WC run on GaAlPAs [P3m1], neutral P_As center, supercell size: 36 atoms, reference: pure elements (remark: doubtful: it includes the strain energy of another functional's geometry) finished: defect formation energy = -0.32 eV
SevenNet-l3i5 (machine-learned potential) run on Ba2ZrSnO6 [P4/mmm], neutral O vacancy (next to 1 Sn and 1 Zr), 30-atom cell, from the pure elements finished: defect formation energy = 4.23 eV
r²SCAN run on BaSrTiSnO6 [Pmm2], neutral H_i center, supercell size: 30 atoms, reference: pure elements (remark: doubtful: it includes the strain energy of another functional's geometry) finished: defect formation energy = 1.79 eV
rev-vdW-DF2 run on Nb2WMoSe8 [Pmm2], neutral V_Nb center (site 1 of 2), supercell size: 24 atoms, reference: pure elements finished: defect formation energy = 4.85 eV
SevenNet-l3i5 (machine-learned potential) run on nickel [I4/mmm], neutral Ni_i center, biaxially strained by +1.5% in the (001) plane, supercell of 27 atoms, pure-element chemical potentials finished: defect formation energy = 4.57 eV
MACE-MPA-0 (machine-learned potential) run on TiWAl6 [P4/mmm], neutral V_W center, supercell size: 32 atoms, reference: pure elements finished: defect formation energy = 0.98 eV
MACE-MPA-0 (machine-learned potential) run on Ta2AsP [Imm2], neutral V_Ta center (next to 4 As and 2 P), supercell size: 36 atoms, reference: pure elements finished: defect formation energy = 1.99 eV
MACE-MPA-0 (machine-learned potential) run on TaNbN2 [P-6m2], neutral B_i center, supercell size: 36 atoms, reference: pure elements finished: defect formation energy = 3.16 eV
GGA-PBEsol run on Pt3PdSi4 [Pm], neutral H interstitial, 32-atom cell, from the pure elements finished: defect formation energy = 1.37 eV
DFT-LDA run on thallium arsenic selenide [R3m], neutral V_As center, supercell size: 28 atoms, reference: pure elements (remark: doubtful: it includes the strain energy of another functional's geometry) finished: defect formation energy = 1.78 eV
PET-OMAD-S (machine-learned potential) run on HfZrTi2Si8 [Cm], neutral Hf_i center, supercell size: 24 atoms, reference: pure elements (remark: doubtful: a label or description may not fit the structure that was computed) finished: defect formation energy = 3.65 eV
WC run on In4GaAs5 [Cm], neutral V_As center (next to 1 Ga and 3 In), supercell size: 30 atoms, reference: pure elements (remark: doubtful: it includes the strain energy of another functional's geometry) finished: defect formation energy = 2.74 eV
SevenNet-0+D3(BJ) (machine-learned potential) run on Sn3GeS4Se4 [P-3m1], neutral Ge_i center, supercell size: 36 atoms, reference: pure elements finished: defect formation energy = 0.11 eV
r²SCAN run on SrSiN2 [P21/c], neutral V_Sr center, supercell size: 32 atoms, reference: pure elements (remark: doubtful: it includes the strain energy of another functional's geometry) finished: defect formation energy = 6.11 eV
PET-OMat-S+D3(BJ) (machine-learned potential) run on Sc3InN4 [Cmmm], neutral Sc vacancy (site 2 of 2), 32-atom cell, from the pure elements finished: defect formation energy = 9.42 eV
GGA-PBEsol run on Mo2S2SeTe [P3m1], neutral Mo-on-Te antisite, 24-atom cell, from the pure elements (remark: doubtful: it includes the strain energy of another functional's geometry) finished: defect formation energy = 4.27 eV
DFT-LDA run on kochkarite (PbBi4Te7), neutral V_Te center (site 3 of 4), supercell size: 36 atoms, reference: pure elements (remark: doubtful: it includes the strain energy of another functional's geometry) finished: defect formation energy = 1.92 eV
DFT-LDA run on Ga4Se3S [P3m1], neutral V_Ga center (site 1 of 4), supercell size: 32 atoms, reference: pure elements (remark: doubtful: it includes the strain energy of another functional's geometry) finished: defect formation energy = 2.31 eV
GGA-PBEsol run on demicheleite-(I) (BiSI) [Pnma], neutral I vacancy, 24-atom cell, from the pure elements finished: defect formation energy = 2.09 eV
optB88-vdW run on tetragonal stannous oxide, neutral Li_i center, biaxially strained by -0.75% in the (001) plane, supercell of 32 atoms, oxygen-rich (remark: doubtful: it includes the strain energy of another functional's geometry) finished: defect formation energy = 0.19 eV
r2SCAN+rVV10 run on Zr2V2GeSi [P4mm], neutral Ge_Zr center (5-fold site), supercell size: 24 atoms, reference: pure elements finished: defect formation energy = 3.84 eV
DFT-LDA run on ZrTi4N5 [I4/m], neutral V_N center (next to 5 Ti and 1 Zr), supercell size: 30 atoms, reference: pure elements (remark: doubtful: it includes the strain energy of another functional's geometry) finished: defect formation energy = 3.60 eV
DFT-LDA run on In2Al3N5 [R-3m], neutral V_N center (site 3 of 3), supercell size: 40 atoms, reference: pure elements (remark: doubtful: it includes the strain energy of another functional's geometry) finished: defect formation energy = 5.23 eV
PET-OMat-S+D3(BJ) (machine-learned potential) run on 2H-molybdenum diselenide, neutral V_Mo center, 24-atom supercell, Mo-rich conditions finished: defect formation energy = 4.90 eV
r²SCAN run on InGa2AlO6 [Cm], neutral In_Ga center (4-fold site), supercell size: 30 atoms, reference: pure elements (remark: doubtful: it includes the strain energy of another functional's geometry) finished: defect formation energy = 1.45 eV
r²SCAN run on monteponite (cadmium(II) oxide), neutral V_Cd center, 32-atom supercell, O-rich conditions finished: defect formation energy = 2.07 eV
r2SCAN+rVV10 run on sodium iron arsenide [P4/nmm], neutral V_Fe center, supercell size: 24 atoms, reference: pure elements (remark: doubtful: it includes the strain energy of another functional's geometry) finished: defect formation energy = 0.16 eV
GGA-PBEsol run on SrPtGe3 [I4mm], neutral V_Sr center, supercell size: 25 atoms, reference: pure elements finished: defect formation energy = 3.44 eV
LAK run on ScInAl2O6 [R3], neutral In vacancy, 40-atom cell, from the pure elements (remark: doubtful: it includes the strain energy of another functional's geometry) finished: defect formation energy = 8.69 eV
MACE-MPA-0+D3(BJ) (machine-learned potential) run on Al2SeS [P-6m2], neutral Al_S center, supercell size: 72 atoms, reference: pure elements finished: defect formation energy = 3.85 eV
WC run on NaMnO2 [P-1], neutral Mn vacancy, 32-atom cell, from the pure elements (remark: doubtful: it includes the strain energy of another functional's geometry) finished: defect formation energy = 2.85 eV
SevenNet-0+D3(BJ) (machine-learned potential) run on Cd3Hg3Se5Te [P3m1], neutral Se vacancy (site 3 of 5), 36-atom cell, from the pure elements finished: defect formation energy = 1.78 eV